C25H20BrNO3 (space group No. 1) by rVV10 → minimum optical phonon frequency ω_min at the Γ point (imaginary modes negative) 16.99 1/cm
ordered Hf0.5Ti0.5AuCuIn (space group No. 82) by MACE-MPA-0 (machine-learned potential) → minimum optical phonon frequency ω_min at the Γ point (imaginary modes negative) 31.18 1/cm
Co2TaN3 (space group No. 12) by SevenNet-0 (machine-learned potential) → minimum optical phonon frequency ω_min at the Γ point (imaginary modes negative) -134.5 1/cm
Ti5Tl3 (space group No. 65) by PET-OMat-S (machine-learned potential) → minimum optical phonon frequency ω_min at the Γ point (imaginary modes negative) 45.84 1/cm
RhAu5 (space group No. 12) by PET-OMat-S (machine-learned potential) → minimum optical phonon frequency ω_min at the Γ point (imaginary modes negative) 50.79 1/cm
C2H3AuClN (space group No. 11), under an applied pressure of 0.5 GPa by HSE06+D3(BJ) → minimum optical phonon frequency ω_min at the Γ point (imaginary modes negative) 26.17 1/cm
C28H20N2O4 (space group No. 15), under an applied pressure of 3 GPa by rVV10 → minimum optical phonon frequency ω_min at the Γ point (imaginary modes negative) 46.19 1/cm
MnFe8Pt2Pd (space group Amm2) by PBEsol (remark: not the ground state) → minimum optical phonon frequency ω_min at the Γ point (imaginary modes negative) -41.61 1/cm
MgScS2 (space group No. 166) by HSE06 → minimum optical phonon frequency ω_min at the Γ point (imaginary modes negative) 204.0 1/cm
Co2AuCu2In (space group No. 156) by PET-OMat-S (machine-learned potential) → minimum optical phonon frequency ω_min at the Γ point (imaginary modes negative) 86.45 1/cm
MgCu2I4 (space group I-42m) by MACE-MPA-0+D3(BJ) (machine-learned potential) → minimum optical phonon frequency ω_min at the Γ point (imaginary modes negative) 40.40 1/cm
RbNaRuF6 (space group No. 149) by r2SCAN (remark: doubtful: the run may have ended in a false, metastable or unconverged electronic or spin state) → minimum optical phonon frequency ω_min at the Γ point (imaginary modes negative) -1002 1/cm
CdPt2Al (space group No. 123) by SevenNet-l3i5 (machine-learned potential) → minimum optical phonon frequency ω_min at the Γ point (imaginary modes negative) 55.53 1/cm
Rb2MgCaF6 (space group Fm-3m) by PBEsol → minimum optical phonon frequency ω_min at the Γ point (imaginary modes negative) 71.49 1/cm
Zr2HfCu3 (space group No. 123) by PET-OMat-S (machine-learned potential) → minimum optical phonon frequency ω_min at the Γ point (imaginary modes negative) 69.62 1/cm
Ca2LuRuO6 (space group No. 123) by SevenNet-l3i5 (machine-learned potential) → minimum optical phonon frequency ω_min at the Γ point (imaginary modes negative) -216.1 1/cm
C28H30O2S2 (space group P-1), at 4 GPa by r²SCAN+D3(BJ) → minimum optical phonon frequency ω_min at the Γ point (imaginary modes negative) 54.93 1/cm
Fe2Pt5Ni2Si (space group No. 123) by PET-OMat-S (machine-learned potential) → minimum optical phonon frequency ω_min at the Γ point (imaginary modes negative) 29.61 1/cm
Ru3Rh4Co (space group No. 38) by SevenNet-l3i5 (machine-learned potential) → minimum optical phonon frequency ω_min at the Γ point (imaginary modes negative) 59.40 1/cm
C3H3N3S3 (space group No. 2) by HSE06+D3(BJ) → minimum optical phonon frequency ω_min at the Γ point (imaginary modes negative) 20.83 1/cm
FeSbP (space group No. 31) by PBEsol → minimum optical phonon frequency ω_min at the Γ point (imaginary modes negative) 95.49 1/cm
hanawaltite (Hg7O3Cl2) by CHGNet 0.3.0 (machine-learned potential) → minimum optical phonon frequency ω_min at the Γ point (imaginary modes negative) -28.86 1/cm
ordered Na0.5Li0.5VS2 (space group No. 164) by PBEsol → minimum optical phonon frequency ω_min at the Γ point (imaginary modes negative) 67.60 1/cm
RhSi2 (space group No. 225) by PBEsol → minimum optical phonon frequency ω_min at the Γ point (imaginary modes negative) 277.3 1/cm